First-principles data

fluorinated ZnO(10-10) in the wurtzite structure, 11.9×10¹⁴ F/cm², reaction Zn* + 2 F* + CH3CN(g) → Zn vacancy + ZnF2(CH3CN)(g) at a top Zn atom (originally bonded to 4 F and 1 O), periodic surface cell, 1.34 nm² in area; rev-vdW-DF2//r2SCAN+rVV10 (remark: not checked against measurements; the surface is metastable, as it has a lower form); overall reaction energy per atom removed 1.66 eV
non-crystalline HfO2 with 6.7 F atoms per square nanometre, reaction Hf* + 4 F* + 4 CH3OH(g) → Hf vacancy + Hf(OCH3)4(g) + 4 HF(g) at a top Hf atom (originally bonded to 5 F and 1 O), periodic surface cell, 1.19 nm² in area; ωB97M-V//r2SCAN+rVV10 (remark: r2SCAN+rVV10 missed its lab check on which materials etch; one patch of a glass that a learned potential made; the surface is metastable, as it has a lower form); overall reaction energy per atom removed 6.27 eV
non-crystalline Al2O3 with 7.2 F atoms per square nanometre, reaction Al* + 3 F* + 3 HCl(g) → Al vacancy + AlCl3(g) + 3 HF(g) at a top Al atom (originally bonded to 2 O and 2 F), periodic surface cell, 1.11 nm² in area; HSE06-D3(BJ)//r2SCAN+rVV10 (remark: r2SCAN+rVV10 missed its lab check on which materials etch; one patch of a glass that a learned potential made; the surface is metastable, as it has a lower form); overall reaction energy per atom removed 3.68 eV
amorphous HfF4, reaction Hf* + 4 F* + 4 SiCl4(g) → Hf vacancy + HfCl4(g) + 4 SiFCl3(g) at a top Hf atom (originally bonded to 6 F), periodic surface cell, 1.39 nm² in area; ωB97M-V//r2SCAN+rVV10 (remark: r2SCAN+rVV10 missed its lab check on which materials etch; one site of one small amorphous model); overall reaction energy per atom removed 1.72 eV
5-fold site of α-AlF3(01-12), reaction Al* + 3 F* + 2 HCOOH(g) → Al vacancy + AlF(HCOO)2(g) + 2 HF(g) at a top Al atom (originally bonded to 5 F), periodic surface cell, 1.92 nm² in area; rev-vdW-DF2//r2SCAN+rVV10 (remark: r2SCAN+rVV10 missed its lab check on which materials etch); overall reaction energy per atom removed 4.68 eV
fivefold-coordinated site on ScF3(100), reaction Sc* + 3 F* + 3 CH4(g) → Sc vacancy + Sc(CH3)3(g) + 3 HF(g) at a top Sc atom (originally bonded to 5 F), periodic surface cell, 1.62 nm² in area; rev-vdW-DF2//r2SCAN+rVV10 (remark: r2SCAN+rVV10 missed its lab check on which materials etch; the vacancy's form may be peculiar to r2SCAN+rVV10); overall reaction energy per atom removed 13.05 eV
GaF3(01-12) with one added GaF3 unit, reaction Ga* + 3 F* + 2 SiCl4(g) → GaFCl2(g) + 2 SiFCl3(g) at the added Ga atom (originally bonded to 6 F), periodic surface cell, 2.01 nm² in area; rev-vdW-DF2//r2SCAN+rVV10 (remark: r2SCAN+rVV10 missed its lab check on which materials etch); overall reaction energy per atom removed 0.43 eV
PbF2(s) (Fm-3m), etch reaction PbF2(s) + CH3OH(g) → PbF(OCH3)(g) + HF(g); rev-vdW-DF2//r2SCAN+rVV10 (remark: only r2SCAN+rVV10 has a lab check's verdict); overall reaction energy per atom removed 2.68 eV
ZrO2(s) (P21/c), etch reaction ZrO2(s) + 4 Hacac(g) → Zr(acac)4(g) + 2 H2O(g); r2SCAN+rVV10; overall reaction energy per atom removed -0.08 eV
HfF4(100) surface, reaction Hf* + 4 F* + 2 HCl(g) → Hf vacancy + HfF2Cl2(g) + 2 HF(g) at a top Hf atom (originally bonded to 6 F), periodic surface cell, 1.52 nm² in area; RPBE//r2SCAN+rVV10 (remark: r2SCAN+rVV10 missed its lab check on which materials etch); overall reaction energy per atom removed 1.24 eV
CuCl2(001), reaction Cu* + 2 Cl* + 2 THF(g) → Cu vacancy + CuCl2(THF)2(g) at a top Cu atom (originally bonded to 4 Cl), 1.67 nm² cell; r2SCAN+rVV10 (remark: not checked against measurements; a lower magnetic state may exist); overall reaction energy per atom removed 1.87 eV
bare β-Ga2O3(010), reaction Ga* + 3 Hacnac(g) → Ga vacancy holding 3 H + Ga(acnac)3(g) (acnac = 4-iminopent-2-en-2-olate) at a top Ga atom (originally bonded to 3 O), 1.37 nm² cell; rev-vdW-DF2//r2SCAN+rVV10 (remark: r2SCAN+rVV10 missed its lab check on which materials etch; the surface is metastable, as it has a lower form); overall reaction energy per atom removed -3.12 eV